Relaxed structures from a DFT study of the reaction I* + H* → HI(g) (recombinative desorption) at the two atoms of one dimer (Ge-I and Sn-H) on otherwise clean Ge(001)-2×1

They can include metastable forms and reference structures, such as a clean host or a free molecule. Learned potentials proposed many of the starting structures, and made any amorphous part.

A slab (Ge111H33ISn), relaxed in r2SCAN+rVV10 with the first 64 atoms held:
146
Lattice="16.001 0 0 0 16.001 0 0 0 25" pbc="T T F"
H 2 0.829 6
H 6 0.829 6
H 10.001 0.829 6
H 14.001 0.829 6
H 2 3.171 6
H 6 3.171 6
H 10.001 3.171 6
H 14.001 3.171 6
H 2 4.829 6
H 6 4.829 6
H 10.001 4.829 6
H 14.001 4.829 6
H 2 7.171 6
H 6 7.171 6
H 10.001 7.171 6
H 14.001 7.171 6
H 2 8.83 6
H 6 8.83 6
H 10.001 8.83 6
H 14.001 8.83 6
H 2 11.172 6
H 6 11.172 6
H 10.001 11.172 6
H 14.001 11.172 6
H 2 12.83 6
H 6 12.83 6
H 10.001 12.83 6
H 14.001 12.83 6
H 2 15.172 6
H 6 15.172 6
H 10.001 15.172 6
H 14.001 15.172 6
Ge 2 2 7
Ge 6 2 7
Ge 10.001 2 7
Ge 14.001 2 7
Ge 2 6 7
Ge 6 6 7
Ge 10.001 6 7
Ge 14.001 6 7
Ge 2 10.001 7
Ge 6 10.001 7
Ge 10.001 10.001 7
Ge 14.001 10.001 7
Ge 2 14.001 7
Ge 6 14.001 7
Ge 10.001 14.001 7
Ge 14.001 14.001 7
Ge 0 2 8.414
Ge 4 2 8.414
Ge 8.001 2 8.414
Ge 12.001 2 8.414
Ge 0 6 8.414
Ge 4 6 8.414
Ge 8.001 6 8.414
Ge 12.001 6 8.414
Ge 0 10.001 8.414
Ge 4 10.001 8.414
Ge 8.001 10.001 8.414
Ge 12.001 10.001 8.414
Ge 0 14.001 8.414
Ge 4 14.001 8.414
Ge 8.001 14.001 8.414
Ge 12.001 14.001 8.414
Ge 4.064 0 9.823
Ge 7.99 0 9.828
Ge 12.065 0 9.825
Ge 15.989 0 9.825
Ge 4.014 3.999 9.821
Ge 7.943 4 9.826
Ge 12.012 3.997 9.822
Ge 15.946 3.998 9.819
Ge 4.063 8 9.825
Ge 7.98 8.001 9.825
Ge 12.049 8 9.824
Ge 15.987 8.001 9.829
Ge 4.014 12.002 9.821
Ge 7.943 12.001 9.826
Ge 12.013 12.003 9.821
Ge 15.946 12.004 9.819
Ge 2.033 0.001 11.144
Ge 1.972 4.003 11.146
Ge 2.033 8.002 11.148
Ge 1.972 12 11.146
Ge 9.975 4.009 11.153
Ge 10.02 8 11.15
Ge 9.976 11.987 11.151
Ge 10.037 15.999 11.152
Ge 6.03 0 11.33
Ge 14.032 0.001 11.33
Ge 5.968 3.999 11.323
Ge 13.977 3.988 11.312
Ge 6.025 8.001 11.335
Ge 14.016 8.001 11.325
Ge 5.968 12.003 11.323
Ge 13.977 12.014 11.313
Ge 2 2.001 12.532
Ge 9.996 2.004 12.544
Ge 2.004 6.001 12.539
Ge 9.97 6.005 12.534
Ge 2.004 10.002 12.54
Ge 9.969 9.993 12.535
Ge 2.001 14.001 12.533
Ge 9.996 13.991 12.539
Ge 5.995 2.001 12.787
Ge 14.005 1.999 12.791
Ge 5.997 5.989 12.787
Ge 14.025 5.984 12.765
Ge 5.998 10.013 12.785
Ge 14.024 10.018 12.764
Ge 5.996 14.001 12.788
Ge 14.004 14.003 12.793
Ge 11.92 1.837 14.137
Ge 3.91 1.875 14.128
Ge 0.09 2.128 14.128
Ge 8.075 2.13 14.136
Ge 0.089 5.866 14.131
Ge 8.088 5.871 14.102
Ge 11.927 5.956 14.069
Ge 3.918 6.134 14.135
Ge 3.92 9.872 14.134
Ge 11.927 10.05 14.07
Ge 0.088 10.131 14.131
Ge 8.087 10.132 14.102
Ge 0.09 13.869 14.131
Ge 8.079 13.874 14.131
Ge 3.912 14.13 14.129
Ge 11.919 14.17 14.135
Ge 8.982 0.003 14.92
Ge 10.949 3.909 14.928
Ge 3.014 4.007 14.92
Ge 0.987 7.998 14.911
Ge 3.015 11.999 14.92
Ge 10.949 12.099 14.928
Ge 0.991 15.998 14.916
Ge 8.513 8.002 15.255
Sn 11.178 8.003 15.543
Ge 3.379 0.002 15.742
Ge 0.621 3.996 15.746
Ge 0.622 12 15.747
Ge 8.565 11.991 15.75
Ge 11.372 0.002 15.755
Ge 8.566 4.014 15.751
Ge 3.379 8.003 15.754
H 11.823 8.001 17.136
I 7.334 7.999 17.533

A slab (Ge111H33ISn), relaxed in r2SCAN+rVV10 with the first 64 atoms held:
146
Lattice="16.001 0 0 0 16.001 0 0 0 25" pbc="T T F"
H 2 0.829 6
H 6 0.829 6
H 10.001 0.829 6
H 14.001 0.829 6
H 2 3.171 6
H 6 3.171 6
H 10.001 3.171 6
H 14.001 3.171 6
H 2 4.829 6
H 6 4.829 6
H 10.001 4.829 6
H 14.001 4.829 6
H 2 7.171 6
H 6 7.171 6
H 10.001 7.171 6
H 14.001 7.171 6
H 2 8.83 6
H 6 8.83 6
H 10.001 8.83 6
H 14.001 8.83 6
H 2 11.172 6
H 6 11.172 6
H 10.001 11.172 6
H 14.001 11.172 6
H 2 12.83 6
H 6 12.83 6
H 10.001 12.83 6
H 14.001 12.83 6
H 2 15.172 6
H 6 15.172 6
H 10.001 15.172 6
H 14.001 15.172 6
Ge 2 2 7
Ge 6 2 7
Ge 10.001 2 7
Ge 14.001 2 7
Ge 2 6 7
Ge 6 6 7
Ge 10.001 6 7
Ge 14.001 6 7
Ge 2 10.001 7
Ge 6 10.001 7
Ge 10.001 10.001 7
Ge 14.001 10.001 7
Ge 2 14.001 7
Ge 6 14.001 7
Ge 10.001 14.001 7
Ge 14.001 14.001 7
Ge 0 2 8.414
Ge 4 2 8.414
Ge 8.001 2 8.414
Ge 12.001 2 8.414
Ge 0 6 8.414
Ge 4 6 8.414
Ge 8.001 6 8.414
Ge 12.001 6 8.414
Ge 0 10.001 8.414
Ge 4 10.001 8.414
Ge 8.001 10.001 8.414
Ge 12.001 10.001 8.414
Ge 0 14.001 8.414
Ge 4 14.001 8.414
Ge 8.001 14.001 8.414
Ge 12.001 14.001 8.414
Ge 4.011 0 9.826
Ge 7.935 0 9.823
Ge 12.011 0 9.829
Ge 15.937 0 9.822
Ge 4.055 3.998 9.818
Ge 7.988 3.998 9.821
Ge 12.06 3.999 9.825
Ge 15.986 3.999 9.823
Ge 4.011 8 9.824
Ge 7.959 8.001 9.828
Ge 12.026 8 9.823
Ge 15.934 8.001 9.83
Ge 4.055 12.003 9.818
Ge 7.988 12.003 9.821
Ge 12.06 12.001 9.825
Ge 15.987 12.002 9.823
Ge 2.03 4 11.144
Ge 10.026 4.01 11.147
Ge 1.967 8 11.148
Ge 2.03 12.001 11.145
Ge 10.026 11.992 11.148
Ge 1.966 15.999 11.146
Ge 9.961 0 11.151
Ge 9.993 8 11.155
Ge 5.969 0 11.33
Ge 13.973 0 11.329
Ge 6.024 3.987 11.312
Ge 14.033 4.001 11.326
Ge 5.981 8 11.315
Ge 13.969 8.001 11.348
Ge 6.023 12.012 11.312
Ge 14.033 12 11.327
Ge 2 1.999 12.533
Ge 10.003 2.008 12.535
Ge 2.003 5.998 12.538
Ge 10.055 6 12.536
Ge 2.003 10.002 12.537
Ge 10.054 10.001 12.534
Ge 2 13.999 12.537
Ge 10.003 13.995 12.537
Ge 5.996 2.001 12.791
Ge 14.007 1.999 12.789
Ge 5.973 5.989 12.757
Ge 13.997 5.984 12.801
Ge 5.972 10.011 12.758
Ge 13.997 10.017 12.802
Ge 5.995 14 12.789
Ge 14.008 14.002 12.787
Ge 8.079 5.999 14.045
Ge 8.079 10 14.045
Ge 0.091 1.871 14.131
Ge 8.083 1.856 14.13
Ge 3.911 2.133 14.131
Ge 11.919 2.112 14.125
Ge 11.914 5.825 14.134
Ge 3.914 5.868 14.134
Ge 0.088 6.127 14.128
Ge 0.089 9.872 14.128
Ge 3.913 10.136 14.134
Ge 11.912 10.178 14.133
Ge 3.913 13.87 14.132
Ge 11.922 13.891 14.126
Ge 0.089 14.128 14.134
Ge 8.081 14.143 14.13
Ge 3.015 0.001 14.916
Ge 11.01 0.001 14.9
Ge 9.041 3.94 14.944
Ge 0.992 4.001 14.919
Ge 3.027 8.002 14.922
Ge 0.991 11.998 14.922
Ge 9.04 12.059 14.942
Ge 8.703 8 15.325
Sn 11.387 8.001 15.506
Ge 0.627 0 15.746
Ge 8.622 -0.001 15.743
Ge 0.629 7.999 15.741
Ge 11.427 12.039 15.75
Ge 3.385 4 15.752
Ge 11.428 3.963 15.752
Ge 3.385 12.003 15.753
H 11.835 8.003 17.166
I 7.32 7.993 17.486

A slab (Ge111H33ISn), relaxed in r2SCAN+rVV10 with the first 64 atoms held:
146
Lattice="16.001 0 0 0 16.001 0 0 0 27.5" pbc="T T F"
H 2 0.829 6
H 6 0.829 6
H 10.001 0.829 6
H 14.001 0.829 6
H 2 3.171 6
H 6 3.171 6
H 10.001 3.171 6
H 14.001 3.171 6
H 2 4.829 6
H 6 4.829 6
H 10.001 4.829 6
H 14.001 4.829 6
H 2 7.171 6
H 6 7.171 6
H 10.001 7.171 6
H 14.001 7.171 6
H 2 8.83 6
H 6 8.83 6
H 10.001 8.83 6
H 14.001 8.83 6
H 2 11.172 6
H 6 11.172 6
H 10.001 11.172 6
H 14.001 11.172 6
H 2 12.83 6
H 6 12.83 6
H 10.001 12.83 6
H 14.001 12.83 6
H 2 15.172 6
H 6 15.172 6
H 10.001 15.172 6
H 14.001 15.172 6
Ge 2 2 7
Ge 6 2 7
Ge 10.001 2 7
Ge 14.001 2 7
Ge 2 6 7
Ge 6 6 7
Ge 10.001 6 7
Ge 14.001 6 7
Ge 2 10.001 7
Ge 6 10.001 7
Ge 10.001 10.001 7
Ge 14.001 10.001 7
Ge 2 14.001 7
Ge 6 14.001 7
Ge 10.001 14.001 7
Ge 14.001 14.001 7
Ge 0 2 8.414
Ge 4 2 8.414
Ge 8.001 2 8.414
Ge 12.001 2 8.414
Ge 0 6 8.414
Ge 4 6 8.414
Ge 8.001 6 8.414
Ge 12.001 6 8.414
Ge 0 10.001 8.414
Ge 4 10.001 8.414
Ge 8.001 10.001 8.414
Ge 12.001 10.001 8.414
Ge 0 14.001 8.414
Ge 4 14.001 8.414
Ge 8.001 14.001 8.414
Ge 12.001 14.001 8.414
Ge 4.063 0 9.823
Ge 7.991 0 9.829
Ge 12.066 0.001 9.824
Ge 15.989 0 9.825
Ge 4.012 4 9.821
Ge 7.941 3.999 9.827
Ge 12.01 3.998 9.822
Ge 15.945 3.998 9.819
Ge 4.062 8.001 9.826
Ge 7.981 8 9.825
Ge 12.05 8 9.824
Ge 15.987 8.002 9.831
Ge 4.014 12.002 9.821
Ge 7.943 12.001 9.827
Ge 12.013 12.004 9.821
Ge 15.945 12.004 9.82
Ge 2.033 0.002 11.146
Ge 1.971 4.004 11.146
Ge 2.034 8.002 11.147
Ge 10.021 7.998 11.149
Ge 1.97 12.001 11.145
Ge 9.977 11.981 11.149
Ge 9.974 4.008 11.153
Ge 10.039 15.997 11.154
Ge 6.03 0.001 11.331
Ge 14.032 0.001 11.331
Ge 5.966 4 11.324
Ge 13.976 3.988 11.313
Ge 6.026 8 11.335
Ge 14.016 8.003 11.327
Ge 5.967 12.003 11.323
Ge 13.976 12.015 11.313
Ge 1.999 2.004 12.531
Ge 9.993 2.003 12.544
Ge 2.003 6.002 12.54
Ge 9.966 6.006 12.533
Ge 2.002 10.003 12.539
Ge 9.968 9.989 12.536
Ge 1.999 14.001 12.534
Ge 9.993 13.985 12.535
Ge 5.99 2.002 12.789
Ge 14.003 2 12.791
Ge 5.996 5.989 12.788
Ge 14.023 5.983 12.763
Ge 5.998 10.013 12.785
Ge 14.022 10.02 12.764
Ge 5.995 14.001 12.787
Ge 14.004 14.004 12.793
Ge 11.919 1.836 14.136
Ge 3.907 1.873 14.13
Ge 0.088 2.128 14.126
Ge 8.071 2.132 14.14
Ge 0.087 5.866 14.129
Ge 8.086 5.872 14.104
Ge 11.925 5.957 14.065
Ge 3.917 6.132 14.136
Ge 3.92 9.869 14.13
Ge 11.924 10.048 14.07
Ge 0.085 10.132 14.13
Ge 8.086 10.129 14.103
Ge 0.088 13.868 14.134
Ge 8.079 13.875 14.125
Ge 3.912 14.131 14.129
Ge 11.917 14.171 14.133
Ge 8.978 0.005 14.917
Ge 10.946 3.908 14.921
Ge 3.012 4.006 14.921
Ge 0.987 7.999 14.906
Ge 3.017 11.998 14.914
Ge 10.945 12.099 14.921
Ge 0.988 15.997 14.915
Ge 8.513 8.001 15.261
Sn 11.177 8.001 15.544
Ge 3.377 0 15.744
Ge 0.617 3.996 15.744
Ge 3.376 8.003 15.75
Ge 8.564 11.993 15.746
Ge 11.365 0.002 15.752
Ge 8.566 4.016 15.752
Ge 0.623 11.998 15.75
H 11.83 7.998 17.133
I 7.336 7.995 17.54

A slab (Ge111H32Sn), relaxed in r2SCAN+rVV10 with the first 64 atoms held:
144
Lattice="16.001 0 0 0 16.001 0 0 0 27.5" pbc="T T F"
H 2 0.829 6
H 6 0.829 6
H 10.001 0.829 6
H 14.001 0.829 6
H 2 3.171 6
H 6 3.171 6
H 10.001 3.171 6
H 14.001 3.171 6
H 2 4.829 6
H 6 4.829 6
H 10.001 4.829 6
H 14.001 4.829 6
H 2 7.171 6
H 6 7.171 6
H 10.001 7.171 6
H 14.001 7.171 6
H 2 8.83 6
H 6 8.83 6
H 10.001 8.83 6
H 14.001 8.83 6
H 2 11.172 6
H 6 11.172 6
H 10.001 11.172 6
H 14.001 11.172 6
H 2 12.83 6
H 6 12.83 6
H 10.001 12.83 6
H 14.001 12.83 6
H 2 15.172 6
H 6 15.172 6
H 10.001 15.172 6
H 14.001 15.172 6
Ge 2 2 7
Ge 6 2 7
Ge 10.001 2 7
Ge 14.001 2 7
Ge 2 6 7
Ge 6 6 7
Ge 10.001 6 7
Ge 14.001 6 7
Ge 2 10.001 7
Ge 6 10.001 7
Ge 10.001 10.001 7
Ge 14.001 10.001 7
Ge 2 14.001 7
Ge 6 14.001 7
Ge 10.001 14.001 7
Ge 14.001 14.001 7
Ge 0 2 8.414
Ge 4 2 8.414
Ge 8.001 2 8.414
Ge 12.001 2 8.414
Ge 0 6 8.414
Ge 4 6 8.414
Ge 8.001 6 8.414
Ge 12.001 6 8.414
Ge 0 10.001 8.414
Ge 4 10.001 8.414
Ge 8.001 10.001 8.414
Ge 12.001 10.001 8.414
Ge 0 14.001 8.414
Ge 4 14.001 8.414
Ge 8.001 14.001 8.414
Ge 12.001 14.001 8.414
Ge 4.067 0 9.823
Ge 7.989 0 9.825
Ge 12.069 0 9.822
Ge 15.992 0 9.823
Ge 4.012 3.999 9.823
Ge 7.94 4.002 9.828
Ge 12.008 4.001 9.828
Ge 15.94 3.998 9.819
Ge 4.062 8 9.823
Ge 7.985 8.001 9.824
Ge 12.064 8 9.824
Ge 15.985 8.001 9.824
Ge 4.012 12.002 9.823
Ge 7.94 12 9.828
Ge 12.008 11.999 9.828
Ge 15.94 12.004 9.819
Ge 2.037 0.001 11.144
Ge 10.038 0 11.14
Ge 1.967 4 11.142
Ge 2.031 8.002 11.142
Ge 10.03 8.001 11.142
Ge 1.967 12.001 11.142
Ge 9.966 4.014 11.164
Ge 9.966 11.986 11.163
Ge 6.033 0 11.33
Ge 14.037 0 11.326
Ge 5.967 3.998 11.326
Ge 13.975 3.993 11.318
Ge 6.027 8 11.328
Ge 14.029 8 11.331
Ge 5.967 12.003 11.326
Ge 13.975 12.008 11.318
Ge 2.001 2.001 12.534
Ge 10.004 1.998 12.538
Ge 1.998 6.001 12.53
Ge 1.997 10.001 12.533
Ge 2.001 14.001 12.531
Ge 10.004 14.002 12.535
Ge 10.005 6.025 12.556
Ge 10.006 9.976 12.558
Ge 6 2 12.789
Ge 14.005 1.997 12.785
Ge 5.992 5.997 12.784
Ge 14.007 5.985 12.776
Ge 5.992 10.004 12.783
Ge 14.007 10.015 12.774
Ge 6 14.001 12.791
Ge 14.004 14.004 12.787
Ge 11.925 1.846 14.131
Ge 3.915 1.871 14.129
Ge 0.087 2.128 14.126
Ge 8.087 2.124 14.129
Ge 0.084 5.865 14.121
Ge 8.07 5.875 14.127
Ge 3.907 6.13 14.124
Ge 11.939 6.082 14.127
Ge 3.908 9.872 14.126
Ge 11.94 9.922 14.128
Ge 0.082 10.133 14.122
Ge 8.07 10.124 14.128
Ge 0.088 13.87 14.126
Ge 8.088 13.875 14.128
Ge 3.913 14.13 14.127
Ge 11.924 14.157 14.13
Ge 0.987 -0.001 14.912
Ge 8.989 -0.001 14.923
Ge 3.011 4 14.914
Ge 11.018 3.966 14.884
Ge 0.969 7.999 14.909
Ge 3.011 12.002 14.914
Ge 11.018 12.038 14.885
Ge 8.896 8 14.981
Ge 3.377 0 15.741
Ge 0.619 3.999 15.74
Ge 8.636 3.999 15.73
Ge 3.361 8 15.735
Ge 0.619 12 15.74
Ge 8.635 12.001 15.73
Ge 11.383 0.001 15.753
Sn 11.455 8.001 15.995

A slab (Ge111H32Sn), relaxed in r2SCAN+rVV10 with the first 64 atoms held:
144
Lattice="16.001 0 0 0 16.001 0 0 0 27.5" pbc="T T F"
H 2 0.829 6
H 6 0.829 6
H 10.001 0.829 6
H 14.001 0.829 6
H 2 3.171 6
H 6 3.171 6
H 10.001 3.171 6
H 14.001 3.171 6
H 2 4.829 6
H 6 4.829 6
H 10.001 4.829 6
H 14.001 4.829 6
H 2 7.171 6
H 6 7.171 6
H 10.001 7.171 6
H 14.001 7.171 6
H 2 8.83 6
H 6 8.83 6
H 10.001 8.83 6
H 14.001 8.83 6
H 2 11.172 6
H 6 11.172 6
H 10.001 11.172 6
H 14.001 11.172 6
H 2 12.83 6
H 6 12.83 6
H 10.001 12.83 6
H 14.001 12.83 6
H 2 15.172 6
H 6 15.172 6
H 10.001 15.172 6
H 14.001 15.172 6
Ge 2 2 7
Ge 6 2 7
Ge 10.001 2 7
Ge 14.001 2 7
Ge 2 6 7
Ge 6 6 7
Ge 10.001 6 7
Ge 14.001 6 7
Ge 2 10.001 7
Ge 6 10.001 7
Ge 10.001 10.001 7
Ge 14.001 10.001 7
Ge 2 14.001 7
Ge 6 14.001 7
Ge 10.001 14.001 7
Ge 14.001 14.001 7
Ge 0 2 8.414
Ge 4 2 8.414
Ge 8.001 2 8.414
Ge 12.001 2 8.414
Ge 0 6 8.414
Ge 4 6 8.414
Ge 8.001 6 8.414
Ge 12.001 6 8.414
Ge 0 10.001 8.414
Ge 4 10.001 8.414
Ge 8.001 10.001 8.414
Ge 12.001 10.001 8.414
Ge 0 14.001 8.414
Ge 4 14.001 8.414
Ge 8.001 14.001 8.414
Ge 12.001 14.001 8.414
Ge 4.012 0 9.824
Ge 7.934 0 9.821
Ge 12.013 -0.001 9.824
Ge 15.938 0 9.821
Ge 4.063 3.999 9.821
Ge 7.986 4 9.823
Ge 12.061 4.002 9.826
Ge 15.991 4 9.821
Ge 4.016 8 9.825
Ge 7.945 8 9.831
Ge 12.013 8 9.827
Ge 15.934 8.001 9.827
Ge 4.063 12.002 9.821
Ge 7.986 12.001 9.823
Ge 12.061 11.999 9.826
Ge 15.991 12.003 9.822
Ge 1.967 0.001 11.143
Ge 9.964 -0.002 11.139
Ge 2.034 4.003 11.143
Ge 10.027 4.004 11.149
Ge 1.969 8.002 11.143
Ge 2.034 12.004 11.143
Ge 10.027 11.997 11.149
Ge 9.976 7.999 11.162
Ge 5.969 0 11.328
Ge 13.973 0 11.324
Ge 6.028 3.997 11.323
Ge 14.036 3.996 11.323
Ge 5.973 8.001 11.331
Ge 13.965 8 11.338
Ge 6.028 12.003 11.323
Ge 14.036 12.004 11.323
Ge 2.001 2.003 12.531
Ge 9.997 1.997 12.526
Ge 2.005 6.002 12.534
Ge 2.005 10.003 12.53
Ge 2.001 14.003 12.534
Ge 9.998 14.002 12.531
Ge 10.014 5.995 12.558
Ge 10.013 10.004 12.553
Ge 6 2 12.787
Ge 14.004 1.997 12.786
Ge 6.004 5.993 12.782
Ge 14.011 5.988 12.789
Ge 6.004 10.008 12.784
Ge 14.011 10.012 12.79
Ge 6.001 14.001 12.786
Ge 14.004 14.003 12.785
Ge 0.088 1.867 14.127
Ge 8.087 1.873 14.122
Ge 3.914 2.128 14.124
Ge 11.913 2.108 14.114
Ge 11.939 5.778 14.127
Ge 3.921 5.868 14.125
Ge 0.093 6.125 14.127
Ge 8.074 6.131 14.143
Ge 0.094 9.87 14.126
Ge 8.078 9.872 14.14
Ge 3.918 10.131 14.123
Ge 11.935 10.221 14.123
Ge 3.917 13.87 14.127
Ge 11.916 13.892 14.118
Ge 0.087 14.128 14.127
Ge 8.085 14.13 14.125
Ge 11.007 -0.001 14.899
Ge 0.991 3.995 14.913
Ge 8.993 3.998 14.913
Ge 3.022 7.999 14.91
Ge 0.991 12 14.913
Ge 8.993 12.005 14.914
Ge 3.016 15.999 14.912
Sn 10.979 8 15.125
Ge 8.62 0.002 15.738
Ge 11.383 3.942 15.742
Ge 3.382 3.998 15.74
Ge 0.63 7.998 15.739
Ge 3.382 11.999 15.74
Ge 11.383 12.056 15.742
Ge 0.625 15.998 15.74
Ge 8.35 8.002 15.824
